At the r2SCAN level, In7PdSb8 in P-4m2 (far pair) (remark: doubtful) shows an interaction energy of the pair (negative for attraction) of 0.018 eV.
According to OFR2, Na10Pd5S9O in P1 (middle pair) (remark: doubtful: it includes the strain energy of another functional's geometry) has an interaction energy of the pair (negative for attraction) of -0.017 eV.
At the MS-B86bl level, Nb2Mo2O9N in Imma (far pair) (remark: doubtful: it includes the strain energy of another functional's geometry) shows an interaction energy of the pair (negative for attraction) of -0.084 eV.
At the SG4 level, Ba3AlSb2SO8 in Cm (middle pair) (remark: doubtful: it includes the strain energy of another functional's geometry) shows an interaction energy of the pair (negative for attraction) of -0.973 eV.
According to r2SCAN, Pd7AuNi4Zn4 in Fd-3m (far pair) (remark: doubtful: the cells may differ in a second way, such as a distortion that only some of them made, so their differences needn't come from the stated change) has an interaction energy of the pair (negative for attraction) of 0.197 eV.
At the PBE0 level, Pt3Pd3S11Cl in P1 (far pair) (remark: doubtful: it includes the strain energy of another functional's geometry) shows an interaction energy of the pair (negative for attraction) of 0.331 eV.
At the r2SCAN level, Sn6GaGe8C3 in Cm (close pair) (remark: doubtful) shows an interaction energy of the pair (negative for attraction) of 0.059 eV.
At the HSE06 level, Ga2Al5GeSb8 in P1 (close pair) (remark: doubtful: it includes the strain energy of another functional's geometry) shows an interaction energy of the pair (negative for attraction) of -0.035 eV.
According to r2SCAN, Sr4CaB3PN5 in Pm (middle pair) (remark: doubtful: the cells may differ in a second way, such as a distortion that only some of them made, so their differences needn't come from the stated change) has an interaction energy of the pair (negative for attraction) of -1.299 eV.
At the HISS level, CuPd7Ag10 in P-1 (close pair) (remark: doubtful: it includes the strain energy of another functional's geometry) shows an interaction energy of the pair (negative for attraction) of 0.099 eV.
At the r2SCAN+D4 level, In2CdGa5Se6S2 in Cm (middle pair) (remark: doubtful: it includes the strain energy of another functional's geometry) shows an interaction energy of the pair (negative for attraction) of 0.127 eV.
According to BEEF-vdW, Ni10Ag2ZnSb3 in P4mm (middle pair) (remark: doubtful: it includes the strain energy of another functional's geometry) has an interaction energy of the pair (negative for attraction) of -0.918 eV.
At the optB88-vdW level, Ir2W2PO9 in P1 (close pair) (remark: doubtful: it includes the strain energy of another functional's geometry) shows an interaction energy of the pair (negative for attraction) of -0.645 eV.
At the r2SCAN+D3(BJ)-ATM level, Mg4Al2Ta2SeN7 in Cm (close pair) (remark: doubtful: it includes the strain energy of another functional's geometry) shows an interaction energy of the pair (negative for attraction) of 0.511 eV.
At the PET-OMat-S (machine-learned potential) level, NaMg7C12 in P1 (middle pair) shows an interaction energy of the pair (negative for attraction) of 0.523 eV.
At the PET-OMAD-S (machine-learned potential) level, Mg9CdAu6 in P-6 (close pair) shows an interaction energy of the pair (negative for attraction) of 0.075 eV.